DFT results

According to r2SCAN+SOC, Sc substituting for Ti in L12 TiIr3 (space group Pm-3m) (1 in 8) has a substitution energy of 0.47 eV.
According to PBEsol, Al4AsSb3 (space group P3m1) (remark: doubtful: the gap is so narrow that the bands may be inverted) has a harmonic mean of the directional hole effective masses of 0.210 m0.
At the GFN1-xTB (tight binding) level, a silicon-on-selenium substitution (SiSe) (site 4 of 4) in 4Ha-niobium diselenide (doped with 12.5% silicon) shows an electronic DOS in a window of about ±0.4 eV centered on the Fermi energy of 1.036 states/eV per atom.
According to r2SCAN, Pt2GeSi2 (space group P21/m) has an electronic DOS in a window of about ±0.2 eV centered on the Fermi energy of 0.299 states/eV per atom.
According to HSE06, hexagonal Zr4SiC2P(11-20) (space group P-6m2, no. 187) (film 8.4 angstroms in thickness) has a theoretical energy band gap of 0.00 eV.
At the r2SCAN level, monoclinic BaCoTaO5 (space group C2/c, no. 15) shows a highest spin moment of any atom of 2.883 Bohr magnetons.
At the PBEsol level, monoclinic KLi2LuSb2 (space group C2/m, no. 12) (remark: doubtful) shows an electron effective mass m* of 0.51 m0.
At the PET-OMAD-S (machine-learned potential) level, Ti4Ta2MoWAl16 (space group Pm) (remark: doubtful: the cells may differ in a second way, such as a distortion that only some of them made, so their differences needn't come from the stated change) shows a mixing enthalpy with respect to Amm2 Ti2TaMoAl8 and Amm2 Ti2TaWAl8 of -1.822 meV per atom.
According to r2SCAN, a neutral N vacancy (site 2 of 6) in Zr2Ti3NbN6 (space group Pmm2) (48-atom cell, from the pure elements) has a defect formation enthalpy ΔH_f of 2.46 eV.
At the HSE06 level, a platinum-on-copper substitution (PtCu) in cubic Ca3Cu4Ga4 (space group I-43m, no. 217) (1-in-16 replacement) shows an electronic DOS in a window of about ±0.4 eV centered on the Fermi energy of 0.374 states/eV per atom.
When HfB2 (P6/mmm) is measured, the work function is 3.5 eV (thermionic emission). At the LDA level, AlB2-type hafnium diboride(11-20) (film 7.8 angstroms in thickness) shows a work function Φ of 4.34 eV.
At the HSE06+D3(BJ) level, a freestanding sheet of triclinic AgP2F12 (space group P-1, no. 2) (layer number N = 1) (remark: doubtful: it includes the strain energy of another functional's geometry) shows a ΔH_f of -2.31 eV/atom.
At the PBEsol level, hexagonal Pd5Zn (space group P-62m, no. 189) shows an electronic DOS in a window of about ±0.2 eV centered on the Fermi energy of 1.410 states/eV per atom, a Hill-averaged shear modulus G_H of 51.95 GPa, an E_VRH of 142.8 GPa, a C11 of 268.3 GPa, a C12 of 162.0 GPa and a C13 of 141.5 GPa.
At the r2SCAN+SOC level, cubic LiMoOsAl(110) (space group F-43m, no. 216) (film 10.6 angstroms in thickness) shows an electronic DOS in a window of about ±0.2 eV centered on the Fermi energy of 0.572 states/eV per atom.
According to r2SCAN+SOC, a gallium-on-germanium substitution (GaGe) in hexagonal ScAgGe (space group P-6m2, no. 187) (1-in-12 replacement) has an electronic DOS in a window of about ±0.4 eV centered on the Fermi energy of 0.255 states/eV per atom.
At the HSE06 level, a neutral N vacancy (next to 2 Al and 2 Ga) in Ga4Al2N3P3 (space group P2) (24-atom cell, from the pure elements) (remark: doubtful: it includes the strain energy of another functional's geometry) shows a defect formation enthalpy ΔH_f of 2.62 eV.
According to HSE06, the (11-20) surface of SrFeO6I (space group P312) (5.2 Å film) (remark: not the ground state) has a conduction band minimum below the vacuum level of 5.14 eV.
In experiments on CrMnAs (Cu2Sb type, P4/nmm), the ordered moment is 3.14 μB (for Mn, M(II) site, mainly Mn). According to HSEsol, CrMnAs (space group P4/nmm) has an electronic DOS in a window of about ±0.4 eV centered on the Fermi energy of 0.090 states/eV per atom and a highest spin moment of any atom of 4.369 Bohr magnetons.
At the r2SCAN level, orthorhombic V15Co (space group Cmmm, no. 65) shows a unit-cell parameter a of 5.911 Å, a unit cell dimension b of 8.398 Å and a c-axis lattice parameter of 8.360 Å.
At the r2SCAN level, a bromine-on-chlorine substitution (BrCl) in tetragonal americium oxychloride (AmOCl) (space group P4/nmm, no. 129) (1-in-8 replacement) (remark: doubtful: the cell isn't fully relaxed) shows a substitution energy of 0.56 eV.
At the r2SCAN level, monoclinic LaIrO4(001) (space group P2_1/c, no. 14) (film 3.7 angstroms in thickness) shows an E_vac − E_VBM of 4.81 eV.
According to r2SCAN+SOC, a neutral vacancy on the tungsten sublattice (VW) in tetragonal WRh6Sn (space group P4/mmm, no. 123) (32-atom simulation cell) has an electronic DOS in a window of about ±0.4 eV centered on the Fermi energy of 0.825 states/eV per atom.
According to vdW-DF3-opt2, cubic Hf6Zr2N(111) (space group Fm-3m, no. 225) (film 20.6 angstroms in thickness) has an electronic DOS in a window of about ±0.2 eV centered on the Fermi energy of 1.163 states/eV per atom.
According to PBEsol, tetragonal NbAu (space group P4/mmm, no. 123) has a volume per atom of 16.9 Å³/atom.